Computed values

Formula, Symmetry, Method, Result
Au4AgLa2Si3, "P-4m2, No. 115", DFT-r2SCAN, ⟨V_Bader⟩(La) 21.7 Å3; ⟨V_Bader⟩(Ag) 18.2 Å3; ⟨V_Bader⟩(Au) 23.5 Å3; ⟨V_Bader⟩(Si) 16.0 Å3
In4Rh5V, "P4/mmm, No. 123", DFT-r2SCAN, ⟨V_Bader⟩(V) 9.6 Å3; ⟨V_Bader⟩(Rh) 18.0 Å3; ⟨V_Bader⟩(In) 15.0 Å3
C4H12Cu3N20, "P-1, No. 2", r2SCAN+rVV10, ⟨V_Bader⟩(Cu) 9.8 Å3; ⟨V_Bader⟩(C) 8.0 Å3; ⟨V_Bader⟩(N) 13.0 Å3; ⟨V_Bader⟩(H) 5.7 Å3
CeIrH6, R-3m, DFT-r2SCAN, ⟨V_Bader⟩(Ce) 19.2 Å3; ⟨V_Bader⟩(Ir) 18.7 Å3; ⟨V_Bader⟩(H) 5.9 Å3
Bi5Au6, "Cmmm, No. 65", DFT-r2SCAN, ⟨V_Bader⟩(Au) 23.3 Å3; ⟨V_Bader⟩(Bi) 25.1 Å3
NiZn2Rb3F9, "P-3m1, No. 164", r2SCAN+U, ⟨V_Bader⟩(Rb) 21.3 Å3; ⟨V_Bader⟩(Zn) 8.6 Å3; ⟨V_Bader⟩(Ni) 8.8 Å3; ⟨V_Bader⟩(F) 12.9 Å3
RuVTa3, "C2/m, No. 12", DFT-r2SCAN, ⟨V_Bader⟩(Ta) 16.5 Å3; ⟨V_Bader⟩(V) 11.9 Å3; ⟨V_Bader⟩(Ru) 19.1 Å3
Bi3In12Ag, "P4/mmm, No. 123", DFT-r2SCAN, ⟨V_Bader⟩(Ag) 22.1 Å3; ⟨V_Bader⟩(In) 26.1 Å3; ⟨V_Bader⟩(Bi) 33.9 Å3